harmonic transition-state theory on RPBE//rev-vdW-DF2 predicts that the reaction MoH2Cp2* → MoH2(Cp)* + (Cp)* on Si-terminated tetragonal MoSi2(112) precovered with 3.6 N(CH3)2 per nm² (1.65 nm² cell) (remark: a lower path may have been missed; DFT didn't follow the whole path; may be too fast, as any rise to the separated fragments isn't counted; the reactant is unbound in this method, so this means little) has a log10 of the forward rate constant in s⁻¹ (200 °C) of -4.8, a log10 of the forward rate constant in s⁻¹ (300 °C) of -1.6 and a log10 of the forward rate constant in s⁻¹ (400 °C) of 0.6.